DFT results

Q: What does optB88-vdW//rev-vdW-DF2 give for the reaction Ru(EtCp)(dmpd)* → Ru(CH3C(CH)CHC(CH2)CH3)(EtCp)* + H* on Ru(0001) precovered with 3.8 NH per nm² (1.59 nm² cell, dmpd: 2,4-dimethylpentadienyl) (remark: the same calculation in rev-vdW-DF2 missed its lab check on clean surfaces' barriers; any barrier to entering the layer is left out)?
A: The transition-state energy relative to the gas-phase reactant is -0.13 eV.

Q: What does rev-vdW-DF2 give for the dissociation of adsorbed Si2H6 into adsorbed SiH3SiH2 and H on O-covered, Si-terminated tetragonal MoSi2(112) (12.1 O nm⁻²) (surface cell area 1.24 nm²) (remark: this method missed its lab check on clean surfaces' barriers; the layer has a lower arrangement that the search missed; the surface itself rearranges; may include a further rebuilding of the surface)?
A: The transition-state energy relative to the gas-phase reactant is 0.54 eV.